DFT results

tetragonal RhRuAl₂ (#123) by WC (remark: doubtful: it includes the strain energy of another functional's geometry) -> formation energy from the elements -0.90 eV per atom